Crystal & Space group & Functional & Mean clamped-ion dielectric constant & Optical absorption threshold at 10 per micron [eV] & Optical reflectivity at a wavelength of 589 nm [%] & Refractive index at a wavelength of 589 nm & Optical constant k at λ = 589 nm & Refractive index at a wavelength of 193 nm \\
\hline
ordered Mg$_{0.75}$Zn$_{0.25}$Se & P$\bar{4}$3m & PBEsol & 5.298 & 3.214 & 21.26 & 2.711 & 0.017 & 2.262 \\